First-principles data

| Crystal | Symmetry | Case | Theory | Remark | Result |
|---|---|---|---|---|---|
| TiSnPt2S8 | P2/m | - | rVV10 | - | shear modulus (Hill average) 27.32 GPa; Young's modulus (Hill average) 68.93 GPa; Poisson's ratio (Hill average) 0.261 |
| Ni2GeO4 | Fd-3m | - | LAK | doubtful: it includes the strain energy of another functional's geometry | formation energy -1.72 eV per atom |
| Ir7Mn2 | P-31m | - | DFT-r2SCAN | not the ground state | magnetic moment 0.67 μB per atom |
| ordered Hf0.75Zr0.25O2 | I-42m | +2% (001) biaxial strain, out-of-plane dimension fixed | DFT-r2SCAN | without LO-TO splitting | highest zone-center phonon 684 cm⁻¹ |
| C10H34N4Li2O22P4 | P-1 | - | rVV10 | doubtful: the cell isn't fully relaxed | computed smallest direct gap 4.188 eV |
| ZrAu3 | Pmmn | (010) biaxial strain, ε = +3% | DFT-r2SCAN | - | density of states within about 0.2 eV of the Fermi level 0.514 states/eV per atom; energy relative to the unstrained cell 19.63 meV/atom; mean in-plane stress, positive in tension 5.653 GPa |
| ZrSe2O6 | P-3m1 | -3% biaxial strain in the (0001) plane | rev-vdW-DF2 | - | hole mass (harmonic mean over directions) 1.855 m_e; energy relative to the unstrained cell 16.26 meV/atom; mean in-plane stress, positive in tension -5.319 GPa |
| NiAgAl4 | P4/mmm | - | SevenNet-l3i5 (machine-learned potential) | - | shear modulus (Hill average) 28.03 GPa; Young's modulus (Hill average) 76.32 GPa; elastic constant C11 127.9 GPa; elastic constant C12 80.76 GPa; elastic constant C13 75.16 GPa; elastic constant C33 112.1 GPa |
| Pb5S2Se2Te | C2/m | - | PET-MAD-S 1.6 (machine-learned potential) | - | formation energy -0.64 eV per atom |
| HfPdSb | P-62m | - | rMS-RPBEl | - | density of states within about 0.2 eV of the Fermi level 0.734 states/eV per atom |
| Ti2ScN | P63/mmc | using the Zr2ScN cell parameters | rMS-RPBEl | - | spin polarisation near the Fermi level 11.24 %; largest spin moment on one atom 0.472 μB |
| HgGaCl4 | P-1 | -2.4% uniaxial strain along [100] | DD-PBE0 | - | computed band gap 4.99 eV |